Calculated properties

α-cristobalite SiO2(101) with 4.9 single silanols per nm², band of the antisymmetric Si-O stretch of O bonded to two Si (one mode per cell) at the reacting site after the step O-H* + SiMe3(NMe2) → O-SiMe3* + HNMe2, 1.6 nm² cell
functional: PBEsol
remark: the product may have lower forms
mean length of the stretching bonds: 1.633 Å

pristine Ge(100) in the p(2×2) asymmetric-dimer structure, band of the Mo-O stretch of O bonded to Mo (one mode per cell) at the reacting site before the step MoO2Cl* → MoO2* + Cl* (earlier: MoO2Cl2 dissociates at its bond to Cl), 1.3 nm² surface cell
functional: rev-vdW-DF2
mean length of the stretching bonds: 1.697 Å

a-HfO2 terminated by OH at an areal density of 6.7 nm⁻², band of the symmetric Mo-O stretch of O bonded to Hf and Mo (mixed with the bend of OH bonded to two Hf; 2 modes per cell) at the reacting site after the step O-H* + MoO2Cl2 → O-MoO2Cl* + HCl, 1.2 nm² surface cell
functional: rev-vdW-DF2
remark: one small patch, and a learned potential made the glass; the product may have lower forms
mean length of the stretching bonds: 1.796 Å

uncovered (0001) face of ruthenium, band of the antisymmetric Ti-Cl stretch of Cl bonded to Ru and Ti (one mode per cell) at the reacting site after the step TiCl3* → TiCl2* + Cl* (earlier: TiCl4 dissociates at its bond to Cl), 1.0 nm² surface cell
functional: rev-vdW-DF2
remark: the product may have lower forms
mean length of the stretching bonds: 2.335 Å